DFT results

With rVV10, we obtain for orthorhombic MoNb2Se8W [Pmm2, orthorhombic] a bulk elastic modulus of 48 GPa.

With GGA-PBEsol, we obtain for tetragonal AsMnSrZn [P4/nmm, tetragonal] a total magnetic moment per atom of 0.4 Bohr magnetons per atom.